Compound, Space group, Functional, Result
Pd2BiAs, R-3m, r²SCAN, calculated band gap 0.0 eV
Pt9AuGa2, P4/mmm, r²SCAN, platinum 5d occupation number per atom 9.0; occupied Pt 5d band centre relative to E_F -3.33 eV; gold 5d occupation number per atom 9.6; occupied Au 5d band centre relative to E_F -4.37 eV; gallium 4s occupation number per atom 1.2; occupied Ga 4s band centre relative to E_F -7.30 eV
Tl2VF6, Immm, r2SCAN+U, "rate of change of the band gap with pressure -31.3 meV/GPa; calculated change in band gap per unit volumetric strain 0.73 eV; calculated volume deformation potential of the minimum direct band gap 0.45 eV; relative change in magnetic moment per unit volumetric strain, (dM/M)/(dV/V) -0.03; modulus of hydrostatic compression 23.4 GPa"
Ba2MgReN4, P21/m, r²SCAN, CIE L* 46; CIELAB a* -2; CIELAB b* -8; CIELAB chroma C* 9
SrMg3Cu2, P6/mmm, r²SCAN, average QTAIM atomic volume of Sr 21.2 Å^3; average QTAIM atomic volume of Mg 10.9 Å^3; average QTAIM atomic volume of Cu 38.7 Å^3
SrCa4InAl5, P-6m2, r²SCAN, average QTAIM atomic volume of Sr 21.5 Å^3; average QTAIM atomic volume of Ca 16.8 Å^3; average QTAIM atomic volume of In 58.0 Å^3; average QTAIM atomic volume of Al 28.7 Å^3
Y6Bi3As2Te, C2/m, r2SCAN+rVV10, occupied Te 5p band centre relative to E_F -4.32 eV
Pt6CuGa, P4/mmm, r²SCAN, V/N 15 Å^3/atom
NaTl2TiF6, I4/mmm, HSE06, magnitude of the largest Ti magnetic moment within atomic spheres 0.71 μ_B
ScNbMn4, R3m, r²SCAN, Im ε_inter at ħω = 0.5 eV 45; Im ε_inter at ħω = 0.75 eV 31; Im ε_inter at ħω = 1 eV 33; Im ε_inter at ħω = 1.25 eV 32; Im ε_inter at ħω = 1.5 eV 28; Im ε_inter at ħω = 2 eV 24
Mg2PdBi2, Ibam, r²SCAN, elastic tensor component C11 84.8 GPa; elastic tensor component C12 42.7 GPa; elastic tensor component C13 41.7 GPa; elastic tensor component C22 76.1 GPa; elastic tensor component C23 29.8 GPa; elastic tensor component C33 70.4 GPa
C36H30Cl4O2P2Ti, P-1, r2SCAN+rVV10, titanium 3d occupation number per atom 2.1; barycentre of the filled part of the Ti 3d band referenced to the valence band edge E_v -2.70 eV; hydrogen 1s occupation number per atom 0.7; barycentre of the filled part of the H 1s band referenced to the valence band edge E_v -5.13 eV; carbon 2p occupation number per atom 2.9; barycentre of the filled part of the C 2p band referenced to the valence band edge E_v -4.02 eV
Ca2MgAsP, Cmc21, r²SCAN, elastic tensor component C11 117 GPa; elastic tensor component C12 31.4 GPa; elastic tensor component C13 31.0 GPa; elastic tensor component C22 89.4 GPa; elastic tensor component C23 31.3 GPa; elastic tensor component C33 72.0 GPa
CsKSnF4, I4mm, r2SCAN+rVV10 shifted to the HSE06 gap, photon energy at which the direct absorption coefficient reaches 1 μm⁻¹ 4.94 eV; calculated excess of the optical onset over the energy gap 0.28 eV; photon energy at which the direct absorption coefficient reaches 10 μm⁻¹ 4.98 eV; optical absorption coefficient for vertical transitions at a wavelength of 589 nm 0.00 per μm; ideal solar conversion efficiency of a 0.5 micron thick PV cell without phonon-assisted absorption 0.0 %
Na3Ag2Sn4, C2/m, r²SCAN, CIE L* 79; CIELAB a* -2; CIELAB b* -4; CIELAB chroma C* 4
TaW6Mo, P4/mmm, r²SCAN, enthalpy of formation -0.1 eV per atom